First-principles data

Ni3 Pt1 Si4 (Pm), +1.12% shear strain between [100] and [010] by DFT-PBE => density of states within about 0.2 eV of the Fermi energy 0.302 states/eV per atom, energy relative to the unstrained structure 0.501 meV atom⁻¹, stress in shear 1.173 GPa
Cu4Co6SO12 (Fmm2) by PBE+U => magnetic moment per atom 0.00 Bohr magnetons per atom
Mn1 Nb1 O4 (P2/c) by DFT-PBEsol (remark: not the ground state) => average volume per atom 10.6 Å³ per atom
Sb4Bi3I3 (C2/m) by AM05 => density of states within about 0.2 eV of the Fermi energy 0.620 states/eV per atom